* Ga2Al (P4/mmm), neutral Ga-on-Al antisite, 54-atom cell: HISS density of states within about 0.4 eV of the Fermi energy 0.327 states/eV per atom
* neptunium triiodide (Cmcm, no. 63), nanosheet, 2 ML: HSE06+D3(BJ) valence band maximum below the vacuum level 6.41 eV
* Zr₇SnNb₂C₄N₆ (Cm, no. 8), distant dopant pair: PBEsol density of states within about 0.4 eV of the Fermi energy 0.294 states/eV per atom
* AgF₂H (R-3m, no. 166), (11-20) slab, film 5.5 angstroms in thickness: HSE06@PBE valence band maximum below the vacuum level 7.53 eV